Simulation summary

Al1 Ca1 S1 Sb1 (#160) / r²SCAN (remark: doubtful) / hole eff. mass (directional harmonic avg.): 0.290 m₀
Na2HgBr4 (Cmmm) / BEEF-vdW (remark: doubtful) / hole eff. mass (directional harmonic avg.): 1.926 m₀
Cu2 Na1 S4 V1 (#111), +2.4% strain applied along the [110] axis / GLLB-SC (remark: doubtful) / hole eff. mass (directional harmonic avg.): 0.808 m₀
O8 P2 Sr1 Ti1 (#164) / GGA-PBEsol (remark: doubtful) / hole eff. mass (directional harmonic avg.): 1.952 m₀
C₁₄H₆Mn₂O₆ (#2), at a pressure of 6 GPa / r²SCAN+rVV10 (remark: doubtful) / hole eff. mass (directional harmonic avg.): 8.286 m₀
PbFBr (Cmcm) / TASK (remark: doubtful) / hole eff. mass (directional harmonic avg.): 0.629 m₀
CsIBr₂ (cesium dibromoiodate(I)) (#194) / GGA-PBEsol / hole eff. mass (directional harmonic avg.): 1.805 m₀ / single-crystal elastic constant C11: 8.27 GPa / single-crystal elastic constant C12: 6.27 GPa / single-crystal elastic constant C13: 5.83 GPa / single-crystal elastic constant C33: 10.01 GPa
Br1 Cs2 I5 K4 (#38), applied [001]–[010] shear of +1.8% / r²SCAN / hole eff. mass (directional harmonic avg.): 1.278 m₀ / ΔE vs. the undeformed cell: 0.140 meV per atom / shearing stress: 0.053 GPa
Os2 Sn1 Zr1 (#225) / DFT-LDA (remark: doubtful: the gap is so narrow that the bands may be inverted) / hole eff. mass (directional harmonic avg.): 0.124 m₀
La2STeH2 (P-3m1), +3% uniaxial strain along [1-100], other dimensions held / r²SCAN / hole eff. mass (directional harmonic avg.): 0.767 m₀ / ΔE vs. the undeformed cell: 7.554 meV per atom / uniaxial normal stress (compression negative): 3.895 GPa
C₆H₁₂ (#14), at a pressure of 3 GPa / rVV10 (remark: doubtful) / hole eff. mass (directional harmonic avg.): 2.005 m₀
GeSi2O6 (C222), +1.6% biaxial strain in the (001) plane / r²SCAN (remark: doubtful) / hole eff. mass (directional harmonic avg.): 2.817 m₀
SrZrN2 (I-42d), at 3 GPa / GGA-PBEsol / hole eff. mass (directional harmonic avg.): 1.009 m₀
Hf2 S5 Se1 Sn1 (#156), -1.5% biaxial strain parallel to (0001) / r²SCAN+D3(BJ) / hole eff. mass (directional harmonic avg.): 0.320 m₀ / ΔE vs. the undeformed cell: 5.902 meV per atom / average in-plane normal stress (+ tensile, − compressive): -2.722 GPa
Cd1 Pb4 S2 Se3 (#166), in the unit cell of Pb₄MgS₂Se₃ / optB88-vdW / hole eff. mass (directional harmonic avg.): 0.214 m₀
Ge2H4O2SSe (Pc), at 2 GPa / rVV10 / hole eff. mass (directional harmonic avg.): 0.981 m₀
Al1 Fe1 Mg1 Nb1 (#216), in the unit cell of MgNbRuAl / N12 (remark: doubtful) / hole eff. mass (directional harmonic avg.): 0.911 m₀
C7H5NO5 (P-1), +1.5% biaxial strain in the (001) plane, other dimensions held / r²SCAN+D3(BJ) (remark: doubtful) / hole eff. mass (directional harmonic avg.): 3.956 m₀
Pb2 Sr1 Te3 (#164) / GGA-PBEsol / hole eff. mass (directional harmonic avg.): 0.232 m₀ / Hill shear modulus: 23.43 GPa / Young's modulus (Voigt–Reuss–Hill average): 59.14 GPa / single-crystal elastic constant C11: 70.67 GPa / single-crystal elastic constant C12: 19.59 GPa
LuSiO (R-3m) / MS1 / hole eff. mass (directional harmonic avg.): 0.655 m₀ / median photon energy of the optical transitions: 4.476 eV
Cd2 Pb1 Se1 Te2 (#156) / GGA-PBEsol / hole eff. mass (directional harmonic avg.): 0.440 m₀
B2 O6 Pb1 Sn1 (#148) / TASK / hole eff. mass (directional harmonic avg.): 1.994 m₀
Ge1 O8 Si1 Ti2 (#119), in the unit cell of Zr₂SiGeO₈ / GGA-PBEsol / hole eff. mass (directional harmonic avg.): 2.502 m₀ / median photon energy of the optical transitions: 4.871 eV
N2SeS2O2 (C2/c) / r²SCAN+D3(BJ) / hole eff. mass (directional harmonic avg.): 1.263 m₀